First-principles data

(100) SiGe surface (Fmmm), 13.7 Å film, hydrogen-capped by HSE06 => calculated lowest direct bandgap 1.453 eV
(110) RuIrCuAl surface (P4mm), 6.1 Å film by r2SCAN+D3(BJ) => WF 4.9 eV
chalcopyrite silver aluminum diselenide (I$\bar{4}$2d), substitutional Sb on the Se site (Sb$_{\mathrm{Se}}$), 1 in 16 by HSE06 => energy of substitution 2.4 eV
Sc$_2$MoCr (P4mm), neutral Cr vacancy (V$_{\mathrm{Cr}}$), 32-atom cell, from the pure elements by BEEF-vdW (remark: doubtful: it includes the strain energy of another functional's geometry) => ΔE$_f$ 1.6 eV
Nb$_4$AlC$_3$ (P6$_3$/mmc), substitutional Mo on the Nb site (Mo$_{\mathrm{Nb}}$) (3-fold site), 4.17% Mo by HSE06 => D(E) averaged from about 0.4 eV below to about 0.4 eV above E$_F$ 0.253 states/eV per atom
Ag5Se4 (I4/m), Sb substituting for Ag (6-fold site), 1 in 15 by r2SCAN => D(E) averaged from about 0.4 eV below to about 0.4 eV above E$_F$ 0.406 states/eV per atom
Nb5Al (C2/m) by PBEsol => D(E) averaged from about 0.4 eV below to about 0.4 eV above E$_F$ 0.929 states/eV per atom
Sb6S3Se2Te4 (Cm), sheet, 1 layer by PET-OMAD-S+D3(BJ) (machine-learned potential) => ΔE$_f$ -0.1 eV atom⁻¹
Hf$_2$Ge (I4/mcm), substitutional Ta on the Hf site (Ta$_{\mathrm{Hf}}$), 1 in 16 by MS2 (remark: doubtful: it includes the strain energy of another functional's geometry) => energy of substitution 0.5 eV
BaSr$_2$RuSb$_2$O$_6$ (P3m1) by MACE-MPA-0 (machine-learned potential) (remark: doubtful: the cell and its end members may not have kept one structure) => formation energy referenced to the P$\bar{3}$m1 phases of Ba$_3$RuSb$_2$O$_6$ and Sr$_3$RuSb$_2$O$_6$ 4.592 meV per atom
zinc-blende boron nitride, substitutional Cd on the B site (Cd$_{\mathrm{B}}$), 1 in 27 by optPBE-vdW => net spin magnetic moment per cell 0.990 μ_B, maximum atom-resolved spin moment 0.118 μ_B
zinc metatitanate (ZnTiO$_3$) (Cmc2$_1$), (010) surface plane, 20.5 Å film by r2SCAN => IP 6.5 eV
(010) Sc$_6$SiS$_5$ surface (C2/m), 5.5 Å film by r2SCAN => calculated E$_g$ 0.0 eV
(001) eta-AuSn$_4$ surface (Ccce), 6.5 Å film by r2SCAN => WF 4.1 eV
orthorhombic Ba2SiO4 (Pnma), V substituting for Si, 1 in 4 by r2SCAN+rVV10 => energy of substitution 2.1 eV
Ti$_8$Cd$_3$Cu (C2/m) by PBEsol => D(E) averaged from about 0.4 eV below to about 0.4 eV above E$_F$ 0.844 states/eV per atom